[HISS] tetragonal strontium titanium oxide [No. 140], Mo_{Ti}, total magnetization (μB): 0 for q = +2, 1 for q = +1 (remark: depends on the cell's size; may include a distortion of the host itself; such values missed their lab check): structural relaxation energy of the q = +2 state from the atomic positions of the q = +1 state = 1.10 eV, mean number of phonons emitted (Huang–Rhys factor) on relaxing in charge state +2 from the charge +1 geometry = 19, effective vibrational quantum ħΩ at charge +2 along the generalized coordinate Q between charge states +2 and +1 = 50 meV, structural relaxation energy of the q = +1 state from the atomic positions of the q = +2 state = 1.10 eV, mean number of phonons emitted (Huang–Rhys factor) on relaxing in charge state +1 from the charge +2 geometry = 19, effective vibrational quantum ħΩ at charge +1 along the generalized coordinate Q between charge states +2 and +1 = 52 meV
[CCSD(T)//ωB97X-D3(BJ)] AlH(CH3)Cl + HCl → AlHCl2 + CH4 (gas-phase protonolysis): enthalpy change of the reaction at 298 K = -154.8 kJ/mol